DFT results

transition-state theory on HSE06-D3(BJ)//r²SCAN+rVV10 gives HfCl4 adsorbed on a full inhibitor layer of 1,2-ethanedithiol (bound by ethanedithiol + OH* → C2H5S2* + H2O; 3.3 per nm²), less one molecule per cell, on amorphous HfO₂ film surface with an areal OH density of 6.7/nm² (1.19 nm² slab cell, gas phase at 10 Pa) (remark: not checked against measurements; one patch of a glass that a learned potential made; with estimated vibrations) a log₁₀ of the equilibrium fractional surface coverage of the undissociated molecule at 250 °C, reactions excluded of 0.0.
transition-state theory on r²SCAN+rVV10 predicts that MoF6 adsorbed on TiN(111) slab with NH groups filling all the positions that would continue the N sublattice (0.93 nm² slab cell, gas phase at 10 Pa) (remark: not checked against measurements; crowded by its periodic images; the adsorbed molecule is an ion) has a log₁₀ of the equilibrium fractional surface coverage of the undissociated molecule at 250 °C, reactions excluded of 0.0.